Simulation summary

[ωB97M-V//ωB97X-D3(BJ)] the gas-phase ion-pair formation e⁻ + C2F5CH=CH2 → CH2CHCF2⁺ + CF3⁻ + e⁻, parent molecule: 3,3,4,4,4-pentafluoro-1-butene (remark: not checked against measurements): thermochemical threshold energy at 0 K = 9.41 eV
[HSE06 on r²SCAN geometries] a-InGaZnO4 obtained at a quenching rate of 3 K ps⁻¹, O atom (bonded to 2 In and 1 Zn; 1.79 Å from the defect) at interstitial H (charge +1; as a hydroxyl; nearest metals Ga at 2.3 Å, Ga at 2.6 Å, In at 2.8 Å, In at 3.1 Å and In at 3.1 Å) (remark: such values missed their lab check; a learned potential made the glass): quadrupole coupling C_Q of ¹⁷O = 2.91 MHz
[TASK on r²SCAN+rVV10 geometries] ferroelectric orthorhombic (Pca2_1) HfO2(001) sandwiched between short-circuited Si-terminated MoSi2(001) electrodes, 8 cation planes thick, tetragonal MoSi2 strained to fit the film, abrupt single-domain model, polarization counted from cubic fluorite (remark: the same calculation in r2SCAN+rVV10 missed its lab check; includes any change in the interface's bonding): change in the electron barrier on polarization switching (pointing away from the electrode minus toward it) = -0.78 eV
[transition-state theory on optB88-vdW//r²SCAN+rVV10] AlN(0001) with three NH2 and one NH3 per four surface Al atoms, reaction N-H* + Hf(MeCp)2Me(OMe) → N-Hf(MeCp)2(OMe)* + CH4 (Hf(MeCp)2Me(OMe) = methoxo(methyl)bis(methylcyclopentadienyl)hafnium), at a gas pressure of 10 Pa, in a 1.00 nm² simulation cell (remark: r2SCAN+rVV10 missed its lab check on sticking probabilities; an approximate top, which may be no true saddle; the polar slab has an unscreened field; the saddle may be that of another motion): log10 of the net rate per site in s⁻¹, ignoring competing reactions (150 °C) = -15.9, log10 of the net rate per site in s⁻¹, ignoring competing reactions (250 °C) = -13.5, log10 of the net rate per site in s⁻¹, ignoring competing reactions (350 °C) = -11.7, log10 of the net rate per site in s⁻¹, ignoring competing reactions (450 °C) = -10.5
[rev-vdW-DF2] MoCl* on O-precovered Mo(110), 10.7 O nm⁻², slab area 1.12 × 10⁻¹⁴ cm² per cell (remark: the layer rearranges into a higher form than its reference, and a lower one may exist; the layer has a lower arrangement that the search missed): net Bader charge on the adsorbate = 0.17 e, work function change on adsorption = -0.27 eV, highest harmonic wavenumber of the adsorbate = 342 cm-1
[ωB97M-V//ωB97X-D3(BJ)] the gas-phase dissociation B(CH2Ph)Cl2⁺ → B(CH2Ph)Cl⁺ (rearranged) + Cl (remark: not checked against measurements): dissociation energy at 0 K = 2.77 eV
[DD-PBE0] F on O's site in amorphous Ga2O3, at an O site originally bonded to Ga at 1.81 Å, Ga at 1.89 Å, Ga at 1.90 Å (remark: a learned potential made the glass; not checked against measurements; one site in one model; the ion has left its site, so it's more like an interstitial near a neutral vacancy): transition level below conduction band (+1/-1) = 0.72 eV
[ωB97M-V with measured sublimation enthalpies and rev-vdW-DF2's formation energy of the solid] reaction Sc(MeCp)3(g) + 3 Al(CH3CH(CH2)CH3)3(g) → Al3Sc(s) + 3 cyclo[C(CH2)CHCHCHCH](g) + 9 CH3C(CH2)CH3(g) + 6 H2(g) (remark: this method missed its lab check): reaction enthalpy at 298 K = 11.63 eV
[rev-vdW-DF2] 5-layer stack of WS2 in AbA CaC AbA BaB AbA stacking, sites labeled bottom to top, uppercase for anions and lowercase for cations (remark: not checked against measurements): calculated band gap = 1.07 eV
[RPBE] interstitial C atom at the boundary between fcc Rh grains meeting on (1 -4 1)/(-11 -4 5), asymmetric Σ27, 35.4°, number 92 of 129 candidate sites, most stable first, ranked by a machine-learned force field, solute areal density 1.09 nm⁻² (remark: not checked against measurements): segregation energy from its most stable site in bulk Rh (negative if bound) = 0.29 eV
[DLPNO-CCSD(T)/CBS//B3LYP-D4 plus ωB97M-V/SMD solvation] the aqueous cleavage of the Si-Si bond of SiH2(OH)-SiH2BH3⁻ (a cluster model of boron-doped silicon) by OH⁻, 3 further explicit waters, etchant at 1 mol/L, an alternative to the lowest path found, associative path (remark: this method missed its lab check; continuum solvation is poor at so high a charge): Gibbs energy barrier at 25 °C (largest rise from the reactants or any minimum reached first) = 94.8 kJ/mol
[r²SCAN on HSE06 geometries] alpha-aluminum(III) oxide, Cu interstitial defect, charge +3, spin 1, about S6 symmetry, nucleus: O with 4 Al at 1.91 to 2.12 Å and 1 Cu at 1.92 Å, 1.92 Å from the atom with the most spin, mean of 6 alike (remark: in a test radical the isotropic part was over 25% off the all-electron value): isotropic ¹⁷O hyperfine coupling a = -21.6 MHz, axial ¹⁷O hyperfine coupling b (A∥ = a + 2b) = -14.9 MHz